According to r2SCAN+rVV10, the Pd3Te2(1 3 1) surface [Cmcm] has a surface energy of 0.84 J/m2.
According to anisotropic Eliashberg theory in r2SCAN, MoNiB2 [Pnma] (spin-orbit: if heavy) has a superconducting temperature by anisotropic Eliashberg theory in r2SCAN, with any correction for spin-orbit coupling of 0.0 K.
At the DFT-r2SCAN level, CuAlBr4 [P-42c] shows a change of the mean refractive index with pressure of 54.84 10⁻³ per GPa, a largest stress-optic coefficient of 38.28 per TPa, a largest acousto-optic figure of merit for longitudinal sound of 54.05 10⁻¹⁵ s³/kg and a largest Brillouin figure n⁷p²/ρv of 509.7 10⁻⁹ m² s/kg.
At the DFT-r2SCAN level, the Sc2Ir3Al(1 3 1) surface [Cmmm] shows a surface energy of 2.04 J/m2.